orthorhombic CoSe2 (Pnnm): theory against experiment

Density. Calculations give 7.3 g/cm³ with GGA-PBEsol, 6.949 g/cm³ with GGA-PBE, 6.99 g/cm³ with r2SCAN+rVV10 and 6.9 g/cm³ with r²SCAN. Experiment gives 7.22 g/cm³ (hastite, calculated from X-ray cell) and 7.23 g/cm³ (marcasite, from X-ray cell).